Computed values

GGA-PBEsol run on In2AlAsSb2 (space group #44) finished: formation energy = -0.1 eV/atom
PW91 run on La4Mn3FeSi4 (space group #25) finished: calculated band gap = 0.0 eV
GGA-PBEsol run on hexagonal close-packed zinc metal, +2.25% biaxial strain in the (11-20) plane (remark: without LO-TO splitting) finished: highest zone-center phonon frequency = 141 cm-1; vs observed: unstrained Zn (hcp, P63/mmc): highest zone-centre phonon = 4.57 THz (80 K, Γ3+ mode)
vdW-DF-C09 run on Cs2FCl (space group P4/mbm) finished: elastic Debye temperature = 176.3 K